First-principles data

Crystal; Case; Method; Remark; Binding energy to a neighbouring Mo vacancy (positive if they attract) [eV]
Si atom occupying an Mo site in amorphous Mo₂C; mean value over the sites sampled; r2SCAN meta-GGA; "not checked against measurements; a learned potential made the glass; some hops differ from the host atom's; sites were chosen for an easy hop of the host's atom"; 0.19